Computed values

At the SevenNet-0 (machine-learned potential) level, Ni substituting for Co in Nb2MnCoSb2 (R3m) (1 in 4) shows an energy of substitution of 0.10 eV.
According to r2SCAN, substitutional In on the Ag site (In(Ag)) in Al₃Ag (#12) (1-in-9 replacement) (remark: doubtful: it includes the strain energy of another functional's geometry) has an energy of substitution of 0.70 eV.
According to MACE-MPA-0 (machine-learned potential), substitutional Cl on the S site (Cl(S)) in Sn₂SSe (#31) (1-in-8 replacement) (remark: doubtful: it includes the strain energy of another functional's geometry) has an energy of substitution of -0.57 eV.
At the PBEsol level, substitutional Sb on the Zr site (Sb(Zr)) (site 2 of 2) in Zr₃SiO₈ (#65) (1-in-6 replacement) shows an energy of substitution of 6.52 eV.
At the PET-MAD-S 1.6 (machine-learned potential) level, substitutional Ge on the Si site (Ge(Si)) in NiBe₄Si (#216) (1-in-8 replacement) shows an energy of substitution of 0.65 eV.
At the PET-OMat-S (machine-learned potential) level, substitutional Sb on the Si site (Sb(Si)) in β-Y₂Si₂O₇ (#12) (1-in-6 replacement) shows an energy of substitution of 6.32 eV.
At the PBEsol level, P substituting for O in ZrO2 (P42/nmc) (1 in 16) shows an energy of substitution of 8.46 eV.
At the SevenNet-l3i5+D3(BJ) (machine-learned potential) level, substitutional Si on the Ga site (Si(Ga)) (site 1 of 4) in Ga₄Se₃S (#156) (1-in-16 replacement) shows an energy of substitution of 0.48 eV.
According to PBE, substitutional C on the Ge site (C(Ge)) in GeS (#160) (biaxial ε∥ = -3% on (0001), doping level 1/16) (remark: doubtful) has an energy of substitution of 3.48 eV.
At the SevenNet-0 (machine-learned potential) level, substitutional Ca on the Y site (Ca(Y)) in GaYN₂ (#115) (1-in-8 replacement) shows an energy of substitution of 1.93 eV.
At the PBEsol level, substitutional As on the Se site (As(Se)) in Sn₂S₃Se (#46) (1-in-4 replacement) (remark: doubtful: it includes the strain energy of another functional's geometry) shows an energy of substitution of 1.65 eV.
At the r²SCAN+D3(BJ)-ATM level, substitutional Cu on the Zn site (Cu(Zn)) in ZnMg₂O₃ (#164) (1-in-6 replacement) (remark: doubtful: it includes the strain energy of another functional's geometry) shows an energy of substitution of 2.13 eV.
According to PBEsol, substitutional Ge on the In site (Ge(In)) in AlInS₃ (#161) (1-in-6 replacement) (remark: doubtful: it includes the strain energy of another functional's geometry) has an energy of substitution of 1.22 eV.
According to PBEsol, In substituting for Ge (site 1 of 2) in YGe2NbO8 (I-4) (1 in 4) has an energy of substitution of 1.88 eV.
According to MACE-MPA-0 (machine-learned potential), substitutional In on the Ca site (In(Ca)) in CdCaLi₄Ge₂ (#166) (1-in-4 replacement) has an energy of substitution of 0.72 eV.
At the PBE level, substitutional Mg on the Si site (Mg(Si)) (site 1 of 5) in CSi₉ (#119) (1-in-45 replacement) shows an energy of substitution of -0.05 eV.
According to PBEsol, substitutional Se on the Bi site (Se(Bi)) in BiCdCaF (#129) (1-in-8 replacement) has an energy of substitution of -1.17 eV.
According to PBE, substitutional vanadium on the Ti site in TiSrLiH₆ (#216) (1-in-4 replacement) (remark: doubtful: it includes the strain energy of another functional's geometry) has an energy of substitution of 0.17 eV.
According to LDA, substitutional Si on the Al site (Si(Al)) in AlGaO₃ (#161) (1-in-8 replacement) (remark: doubtful: it includes the strain energy of another functional's geometry) has an energy of substitution of 3.58 eV.
According to r2SCAN, Sc substituting for Zr in C15 ZrV2 (Fd-3m) (1 in 8) has an energy of substitution of 0.69 eV.
At the PBEsol level, substitutional Cu on the Au site (Cu(Au)) in AlGaAu (#166) (1-in-8 replacement) (remark: doubtful) shows an energy of substitution of 0.73 eV.
At the r2SCAN level, Al substituting for Sn in VCo2Sn (Fm-3m) (1 in 8) (remark: doubtful: it includes the strain energy of another functional's geometry) shows an energy of substitution of -1.71 eV.
According to PBEsol, Cl substituting for O (next to 3 Mg and 2 Zn) in MgZnO2 (P-6m2) (1 in 16) has an energy of substitution of 4.28 eV.
According to RPBE, a substitutional Ag atom (Ag(Pd)) in fcc Pd (1-in-27 replacement) (remark: doubtful: it includes the strain energy of another functional's geometry) has an energy of substitution of -0.10 eV.